First-principles data

Crystal & Symmetry & Theory & Result \\
\hline
Co1 Cu1 Ru1 Ta1 & F-43m & DFT (PBEsol) & C44 114.2 GPa; Drude ħω_p (rms average over x, y and z) 4.168 eV; ⟨ρλ⟩ (orientational average) 7.066 10⁻¹⁶ Ω m²; Poisson's ratio νH in the Hill approximation 0.393 \\
AuPbAs & P3m1 & SevenNet-l3i5 (machine-learned potential) & C44 6.26 GPa; Poisson's ratio νH in the Hill approximation 0.441; polycrystalline P-wave velocity 2.392 km s⁻¹; aggregate shear-wave velocity VS 0.776 km s⁻¹; Debye temperature from elastic constants 90.19 K \\